{"formula": "rhombohedral NaBa3BiO6", "sg": "#167", "case": "+2% uniaxial strain along [1-100]", "xc": "DFT-LDA", "strain energy per atom [meV/atom]": 2.134, "uniaxial normal stress (compression negative) [GPa]": 2.182}
{"formula": "orthorhombic W3MoS8", "sg": "#44", "case": "-4.5% uniaxial strain along [100], other dimensions held", "xc": "PET-MAD-S 1.6+D3(BJ) (machine-learned potential)", "strain energy per atom [meV/atom]": 31.20, "uniaxial normal stress (compression negative) [GPa]": -12.66}
{"formula": "monoclinic GaAlO3", "sg": "#8", "case": "+1% uniaxial strain along [010]", "xc": "MACE-MPA-0+D3(BJ) (machine-learned potential)", "strain energy per atom [meV/atom]": 0.892, "uniaxial normal stress (compression negative) [GPa]": 2.821}
{"formula": "orthorhombic Ag3Cu3Sn2", "sg": "#25", "case": "-2% biaxial strain in the (001) plane", "xc": "PET-OMAD-S (machine-learned potential)", "strain energy per atom [meV/atom]": 5.575, "average in-plane normal stress (+ tensile, − compressive) [GPa]": -3.060}